Compound; Space group; Functional; Remark; Result
VTaP2; C2; DFT-PBEsol; doubtful: it includes the strain energy of another functional's geometry; formation enthalpy -0.9 eV/atom
BaK2GeO4; I-4; WC; -; effective mass of electrons 0.44 m0